First-principles data

Crystal; Symmetry; Case; Theory; ΔE_sub [eV]
AuCuSn2; P-1, no. 2; substitutional palladium on the gold site (Pd_Au) (site 1 of 2), 1 in every 6 substituted; DFT-r2SCAN; -0.74